Simulation summary

We ran DFT-r2SCAN on K3CaF6 (space group P21/c) and found that its total magnetic moment per atom is 0.10 Bohr magnetons per atom.
We ran DFT-r2SCAN on MnCo$_2$Zn (space group P4/mmm, no. 123) and found that its 3d-projected local density of states at the Fermi level per eV per manganese atom is 1.31, its 3d-projected local density of states at the Fermi level per eV per cobalt atom is 1.23 and its 3d-projected local density of states at the Fermi level per eV per zinc atom is 0.037.
We ran r2SCAN+SOC on Th3P4 (space group I-43d) and found that its spin-orbit-induced spin splitting in the valence band is 0.00 meV and its spin-orbit-induced spin splitting in the conduction band is 2 meV.
When Y$_4$AlGe$_4$ (space group C2/m, no. 12) is calculated with DFT-r2SCAN, the average imaginary part of the interband relative permittivity (800–2500 nm) is 25.
We ran r2SCAN+U shifted to the HSE06 gap on K$_2$Cr$_3$Cl$_2$F$_6$ (space group P2$_1$/c, no. 14) and found that its long-wavelength index of refraction is 1.57, its high-frequency dielectric constant is 2.45, its RI at 589 nm is 1.58, its long-wavelength birefringence is 0.059, its birefringence at 589 nm is 0.065 and its Abbe coefficient is 47.
We ran DFT-r2SCAN on Ba$_2$Pd$_6$AuB (space group R$\bar{3}$m, no. 166) and found that its real part of the dielectric function at 633 nm is 0.08 and its imaginary part of the relative permittivity at 633 nm is 22.
We ran r2SCAN+rVV10 on KCaLaCl$_6$ (space group P$\bar{3}$1c, no. 163) and found that its hole eff. mass (ab plane) is 15 m0 and its effective mass of holes in the c direction is 2.5 m0.
When Rb2LiMoF6 (space group Fm-3m) is calculated with DFT-HSE06, the calculated E$_g$ (direct) is 4.57 eV.